First-principles data

At the r²SCAN+U+rVV10 level, RbCaMn2Br8 in P-3 shows a μ_Mn of 4.28 Bohr magnetons. According to r²SCAN+U+rVV10, Sr$_{2}$VCl$_{6}$ in P2$_{1}$/c, no. 14 has a μ_V of 2.46 Bohr magnetons. According to r²SCAN, Li$_{4}$PaO$_{5}$ in I4/m, no. 87 has a μ_Pa of 0.08 Bohr magnetons. According to r²SCAN, Fe$_{3}$Ni$_{2}$Pd$_{2}$ in Cmmm, no. 65 has a μ_Ni of 0.83 Bohr magnetons and a μ_Pd of 0.35 Bohr magnetons. According to r²SCAN, La$_{9}$In$_{3}$N$_{2}$ in P$\bar{3}$m1, no. 164 has a μ_N of 0.03 Bohr magnetons. According to r²SCAN, Yb$_{5}$Re$_{2}$O$_{12}$ in C2/m, no. 12 has a μ_Re of -0.05 Bohr magnetons. At the r²SCAN level, Fr$_{2}$CaZn$_{3}$F$_{12}$ in R$\bar{3}$m, no. 166 shows a μ_Zn of 0.23 Bohr magnetons. At the r²SCAN+rVV10 level, Na$_{2}$LiNpI$_{6}$ in R3, no. 146 shows a μ_Np of 3.85 Bohr magnetons. According to r²SCAN+U, KNi$_{3}$(CO$_{3}$)$_{4}$ in R32, no. 155 has a μ_Ni of 1.66 Bohr magnetons. At the r²SCAN+rVV10 level, Rb$_{3}$AgMg$_{2}$Cl$_{9}$ in P$\bar{3}$m1, no. 164 shows a μ_Ag of 0.38 Bohr magnetons. At the r²SCAN level, La$_{5}$PtCu$_{2}$ in I4/mcm, no. 140 shows a μ_Pt of 0.03 Bohr magnetons. According to r²SCAN, Mg$_{4}$HfAu$_{5}$ in P4/mmm, no. 123 has a μ_Hf of 0.30 Bohr magnetons. According to r²SCAN, LuFe$_{4}$Ge$_{2}$ in Pnnm, no. 58 has a μ_Lu of -0.10 Bohr magnetons and a μ_Ge of -0.05 Bohr magnetons. At the r²SCAN+rVV10 level, Fr$_{2}$VSe$_{3}$ in Cmcm, no. 63 shows a μ_V of 1.12 Bohr magnetons. At the r²SCAN level, Fe15GaAl4 in P4/mmm shows a μ_Ga of -0.16 Bohr magnetons. At the r²SCAN level, Cs$_{2}$PaUO$_{6}$ in Fm$\bar{3}$m, no. 225 shows a μ_U of 0.93 Bohr magnetons. At the r²SCAN level, WFeB$_{2}$ in Amm2, no. 38 shows a μ_W of 0.09 Bohr magnetons and a μ_Fe of 2.18 Bohr magnetons. At the r²SCAN+rVV10 level, MgPu$_{2}$Br$_{6}$ in C2/m, no. 12 shows a μ_Pu of 5.26 Bohr magnetons. At the r²SCAN+rVV10 level, VSeCl in C2/m shows a μ_V of 1.84 Bohr magnetons and a μ_Se of -0.13 Bohr magnetons. According to r²SCAN+rVV10, La$_{6}$Co$_{2}$N in C2/m, no. 12 has a μ_Co of 0.07 Bohr magnetons. At the r²SCAN level, Ta2WMn in Fm-3m shows a μ_Ta of -0.22 Bohr magnetons, a μ_W of 0.15 Bohr magnetons and a μ_Mn of 1.21 Bohr magnetons. According to r²SCAN, ZnNiCr$_{4}$S$_{8}$ in F$\bar{4}$3m, no. 216 has a μ_Ni of -1.32 Bohr magnetons and a μ_Cr of 2.73 Bohr magnetons. According to r²SCAN, VFeCoPt in Pmmm, no. 47 has a μ_V of -1.86 Bohr magnetons, a μ_Fe of 2.79 Bohr magnetons, a μ_Co of 1.42 Bohr magnetons and a μ_Pt of 0.05 Bohr magnetons. According to r²SCAN, Fe$_{3}$Co in Cmcm, no. 63 has a μ_Co of 1.92 Bohr magnetons.